We ran r2SCAN molecular dynamics on one impact of a neutral 15 eV He atom on bare W(100) (incident along the normal, on a line that passes 1.36 Å from W at the top and 1.23 Å from W 1.5 Å below the top, slab at 0 K) (remark: not checked against measurements; one trajectory, not a mean) and found that its kinetic energy of the reflected He is 13.46 eV, its share of its energy that the reflected He keeps is 89.7 %, its exit angle of the reflected He (from the normal) is 35 degrees and its scattering angle of the reflected He (from its incident direction) is 145 degrees.